With M11-L, we obtain for CaRu2S5O (space group Cm) a density of states within about 0.2 eV of the Fermi level of 0.398 states/eV per atom.

Calculations on Hf2IrGa3 (space group R-3m) with HSEsol yield a density of states within about 0.2 eV of the Fermi level of 0.363 states/eV per atom.